Calculated properties

- NbMoN2 in Pmm2: PBE average volume per atom 11 Å^3/atom
- Ni2GeSi in P21/m, -2.4% biaxial strain in the (001) plane: MACE-MPA-0 (machine-learned potential) elastic strain energy 10.37 meV per atom, mean in-plane stress σ∥ (positive = tensile) -5.463 GPa